DFT results

With PBEsol, we obtain for Zn₄Pd₃CoSr₂ (P4̄m2) a magnetic moment per atom of 0.03 μB/atom. Calculations on CoIrMnGe (F4̄3m) with PET-OMat-S (machine-learned potential) (remark: without LO-TO splitting) yield a highest optical phonon frequency at Γ of 242 cm-1. With r2SCAN, we obtain for PbInTi₄N₂ (P6̄m2) (-2.4% biaxial strain parallel to (0001)) a cell parameter a of 3.092 Å, a c-axis lattice parameter of 14.05 Å, a theoretical density of 7.730 g/cm3, a mean nearest-neighbour (NN) spacing of 2.323 Å, a minimum first-shell distance around N of 2.094 Å and a maximum distance from N to its first-shell neighbors of 2.115 Å. Calculations on GaFeMn₆O₂ (Fm3̄m) with vdW-DF-cx yield a calculated electronic band gap of 0.00 eV. With DD-RSH-CAM, we obtain for BeHgZn2Te2Se2 (P1) a calculated electronic band gap of 2.16 eV. Calculations on V₃TaCs₄N₈ (P4̄m2) with MACE-MPA-0 (machine-learned potential) yield a lowest zone-center optical phonon frequency (negative if imaginary) of 33.63 cm-1. With PBEsol, we obtain for AlFeGe (I4mm) an elastic stiffness constant C12 of 131.0 GPa, an elastic stiffness constant C13 of 108.0 GPa, an elastic stiffness constant C33 of 248.5 GPa, an elastic stiffness constant C44 of 124.2 GPa, a largest atomic spin magnetic moment of 1.109 μB and a Poisson's ratio (Voigt–Reuss–Hill average) of 0.265. Calculations on ZnCdK₂F₆ (Fm3̄m) (constrained to the Rb₂CdZnF₆ lattice) with optB88-vdW (remark: doubtful: the differences between the cells may be largely numerical noise or rounding) yield a bulk modulus B of 65 GPa. With MACE-MPA-0 (machine-learned potential), we obtain for TiMoAs (P-62m) a formation enthalpy of -0.61 eV per atom. Calculations on Ta₃Ba₄NaO₁₂ (Im3̄m) (applied [110]–[001] shear of +1.5%) with PBEsol yield an average electron effective mass of 0.76 m_0. With r2SCAN, we obtain for LuTaSe4 (P2/c) a calculated electronic band gap of 0.77 eV. Calculations on C10F4N4S4 (P21/c) with HSE06+D3(BJ) yield a calculated minimum direct band gap of 2.144 eV. Calculations on Te₂O₂SeS (Pm) (+2% biaxial strain parallel to (001)) with r2SCAN yield a mh* (harmonic average over directions) of 0.820 m_0. With rVV10, we obtain for HfVS3Se (Pm) a lowest zone-center optical phonon frequency (negative if imaginary) of 75.29 cm-1. Calculations on Ba3In2P4 (C2/c) with PBEsol yield an average electron effective mass of 0.37 m_0. Calculations on Ca₂SiSe₄ (P2₁/m) (constrained to the Ca₂SiS₄ lattice) with PBEsol yield a mh* (harmonic average over directions) of 0.371 m_0. With r2SCAN+D4, we obtain for fluorine (R3̄m) an average electron effective mass of 1.90 m_0. Calculations on ZnCu₂GeS₂Se₂ (P1) with PBEsol (remark: doubtful: the gap is so narrow that the bands may be inverted) yield a mh* (harmonic average over directions) of 0.187 m_0. Calculations on SnU (I4₁/amd) with PBEsol yield a mean atomic volume of 23.6 Å³ per atom. Calculations on Hg₂Cu₉Ge (P4/mmm) with MACE-MPA-0 (machine-learned potential) yield a lowest zone-center optical phonon frequency (negative if imaginary) of 55.19 cm-1. Calculations on AlB₂P₂Sb (P3m1) with PBEsol yield a mean atomic volume of 16.6 Å³ per atom. With r2SCAN, we obtain for Bi3Sb2Se2 (C2/m) a formation enthalpy of -0.11 eV per atom. With PBEsol, we obtain for Cu₂Ta (I4/mmm) a lowest zone-center optical phonon frequency (negative if imaginary) of 141.3 cm-1. Calculations on Ga₂Co₄TaMg (P4/mmm) (uniaxial [110] strain of +2.25%) with PBEsol+DMFT yield a largest local d moment surviving at long times in the paramagnet of 0.281 μB, a largest instantaneous d-shell moment m_inst of 1.399 μB and a QP mass enhancement of 1.567.